Computed values

Formula & Space group & Case & Functional & Remark & Result \\
\hline
La$_2$O & P4/mmm & phosphorus replacing oxygen (P$_{O}$), 1/8 substitution & r2SCAN meta-GGA & - & density of states within about 0.4 eV of the Fermi level 0.850 states/eV per atom \\
Pd$_7$In & Fm-3m & silver replacing indium (Ag$_{In}$), 1/4 substitution & optB88-vdW & - & density of states within about 0.4 eV of the Fermi level 1.229 states/eV per atom \\
D024 TiPt3 & P63/mmc & Cd substituting for Pt (site 2 of 2), 8.33% Cd & WC & - & density of states within about 0.4 eV of the Fermi level 0.687 states/eV per atom \\
Ti$_6$Al$_2$N & Fm-3m & vanadium replacing titanium, 1/24 substitution & HSE06 hybrid DFT & doubtful: the cells may differ in a second way, such as a distortion that only some of them made, so their differences needn't come from the stated change & density of states within about 0.4 eV of the Fermi level 0.613 states/eV per atom \\
Mn4FeNi15 & P4/mmm & Al substituting for Ni (site 1 of 6), 6.67% Al & EV93 & - & density of states within about 0.4 eV of the Fermi level 0.874 states/eV per atom; spin polarisation near the Fermi level -13.88 %; net spin moment of the cell 24.13 μB; largest spin moment on one atom 3.367 μB \\
hcp Ru & P6$_3$/mmc & - & DFT (PBEsol) & - & density of states within about 0.4 eV of the Fermi level 0.768 states/eV per atom \\
TaSnSSe3 & P3m1 & - & rev-vdW-DF2 & - & density of states within about 0.4 eV of the Fermi level 0.364 states/eV per atom \\
CuInTe$_2$ & R3m & neutral tellurium antisite on the indium site (Te$_{In}$), supercell of 28 atoms & DFT-LDA & - & density of states within about 0.4 eV of the Fermi level 0.276 states/eV per atom \\
IrCoRhAl$_4$ & Amm2 & - & HSE06 hybrid DFT & - & density of states within about 0.4 eV of the Fermi level 0.289 states/eV per atom; shear modulus (Hill average) 85.94 GPa; Young's modulus (Hill average) 222.6 GPa; highest zone-centre vibration of the computed cell 406.6 cm⁻¹; energy of mixing from IrRh2Al4 and IrCo2Al4 in the Cmmm structure 5.103 meV/atom; Poisson's ratio (Hill average) 0.295 \\
La$_4$Pt$_3$Ag & Pmm2 & - & HSE03 & - & density of states within about 0.4 eV of the Fermi level 0.698 states/eV per atom \\
CaMgSc2Zn4 & R-3m & neutral Ca vacancy, 32-atom cell & HSE12s & - & density of states within about 0.4 eV of the Fermi level 0.472 states/eV per atom \\
TaW$_3$S$_3$Se$_5$ & P3m1 & neutral interstitial hydrogen atom (H$_{i}$), supercell of 36 atoms & DFT-LDA & - & density of states within about 0.4 eV of the Fermi level 0.143 states/eV per atom \\
Fe$_6$Co$_2$PdPtNi$_6$ & Fmm2 & - & DFT (PBEsol) & - & density of states within about 0.4 eV of the Fermi level 0.931 states/eV per atom; spin polarisation near the Fermi level -41.89 %; largest spin moment on one atom 2.818 μB; energy of mixing from Fe3CoPtNi3 and Fe3CoPdNi3 in the Pmm2 structure -1.545 meV/atom \\
La8Ge3AsTe4 & R-3m & Se substituting for Te (site 2 of 2), 1 in 8 & SOGGA & - & density of states within about 0.4 eV of the Fermi level 0.291 states/eV per atom \\
Nb$_2$Rh$_3$Ni$_3$ & Pmmm & - & rev-vdW-DF2 & - & density of states within about 0.4 eV of the Fermi level 0.643 states/eV per atom \\
Y$_8$Si$_5$As & I-4 & - & DFT-LDA & - & density of states within about 0.4 eV of the Fermi level 0.606 states/eV per atom \\